Compound  Space group  Theory  Remark  Formation energy [eV per atom]
orthorhombic TaAu3  Pmmn, #59  rMS-RPBEl  doubtful: it includes the strain energy of another functional's geometry  -0.09
tetragonal YTiC  P4/nmm, #129  RPA@r2SCAN  -  -0.36
tetragonal AgCu8  I4/mmm, #139  BEEF-vdW  -  0.04
rhombohedral ScLiS2  R3m, #160  MACE-MPA-0 (machine-learned potential)  -  -1.72